DFT results

Formula; Symmetry; Case; Functional; Remark; Result
dissociative electron capture by gaseous HOF to give OF⁻ and atomic hydrogen; -; -; CCSD(T)//ωB97X-D3(BJ); not checked against measurements; thermodynamic energy threshold E_thr at 0 K 1.97 eV
amorphous In-Ga mixed oxide with a molar In-to-Ga ratio of 1:5; -; "In atom (bonded to 5 O; 3.91 Å from the defect) at an O vacancy (charge 0; the missing O was bonded to 3 Ga; nearest metals Ga at 1.4 Å, Ga at 1.5 Å, Ga at 2.3 Å, Ga at 2.7 Å and Ga at 3.4 Å)"; DFT-r2SCAN; "such values missed their lab check, which had only other elements; a learned potential made the glass; includes a lasting rearrangement of the glass"; "C_Q(¹¹⁵In) -307 MHz; asymmetry parameter of the nuclear quadrupole interaction 0.66"
InGaZnO4 (amorphous, low density, 4.75 g/cm³); -; Zn atom (bonded to 4 O at 1.93 to 2.02 Å), pristine, quenched model 3; LAK on r2SCAN geometries; "such values missed their lab check; a learned potential made the glass"; ⁶⁷Zn quadrupolar coupling constant C_Q -16.3 MHz
Mo3Si; Pm-3n; Mo-site Pt; RPBE + defect scattering theory; not checked against measurements; dilute-limit defect resistivity per at.% 21.1 μΩ cm per at.%
ordered Hf0.5Zr0.5O2; Pc; pair made of O-site F and a Zr-site vacancy, alloy with ordered site occupancies, energetically preferred defect structure taken separately for each charge; DFT-HSE06; not checked against measurements; "formation energy relative to the unstrained crystal at -1.5% hydrostatic volume strain, charge -3, Fermi energy at the valence band edge 137 meV; formation energy relative to the unstrained crystal at +1.5% hydrostatic volume strain, charge -3, Fermi energy at the valence band edge -145 meV; strain-induced shift in formation energy under -2% in-plane biaxial strain on (001), q = -3, EF = E_VBM 13 meV; strain-induced shift in formation energy under +2% in-plane biaxial strain on (001), q = -3, EF = E_VBM -174 meV; ΔEf (q = -3, EF = E_VBM) at -1% strain under uniaxial stress along [100] -40 meV; ΔEf (q = -3, EF = E_VBM) at +1% strain under uniaxial stress along [100] 27 meV"
monoclinic ZrO2; -; Zr-site Ru; DD-RSH-CAM; "not converged with the cell's size; less sure for a partly filled d or f shell; a charge may not be stable; the carriers may be the host's own"; "transition level ε(+4/+3) measured from the VBM 0.21 eV; transition level ε(+4/+3) measured down from the CBM 6.08 eV"
tetragonal BaTiO3; -; Ti-site Cu, chemical potentials referenced to the elemental phases; r2SCAN with HSE06 band edges; "the perfect host is probably unstable at 0 K; not checked against measurements"; "formation energy (EF = Eg/2) 8.72 eV; equilibrium charge state for a mid-gap Fermi level -2 e"
bare Mo(110) slab; -; "reaction Ru(EtCp)(dmpd) → C14H19Ru* + H* (by C-H scission; Ru(EtCp)(dmpd) = (2,4-dimethylpentadienyl)(ethylcyclopentadienyl)ruthenium), in-plane cell area 1.12 nm²"; RPBE//r2SCAN+rVV10; not checked against measurements; final-state energy with products adsorbed, relative to reactants at infinite separation -1.24 eV